1. Ga5AlSb6 (P3m1), +0.75% biaxial strain in the (11-20) plane: DFT-PBEsol atomic volume 29.0 Å³ per atom